Computed values

optB86b-vdW run on LuCu6N8 (space group Fm-3m), in the LuCu6O8 lattice (remark: doubtful: the run may have ended in a false, metastable or unconverged electronic or spin state) finished: density of electronic states g(E) within roughly 0.4 eV on either side of the Fermi level = 0.652 states/eV per atom, largest on-site spin moment = 0.000 Bohr magnetons
PBEsol+SOC run on NiAs-type ScTe (space group P6_3/mmc) finished: density of electronic states g(E) within roughly 0.2 eV on either side of the Fermi level = 0.857 states/eV per atom
r2SCAN run on In5GaP4Sb2 (space group Pmm2) finished: unit cell dimension a = 4.273 angstrom, b-axis lattice constant = 4.275 angstrom, c-axis length = 18.14 angstrom, volumetric mass density = 5.068 g cm⁻³, ⟨dNN⟩ = 2.596 angstrom, minimum first-shell coordination distance d_min of P = 2.458 angstrom
GFN1-xTB (tight binding) run on Ga3Al5As8 (space group Cm), Cm-type order, 58% pairs of dissimilar atoms finished: average volume per atom = 22.5 Å³ per atom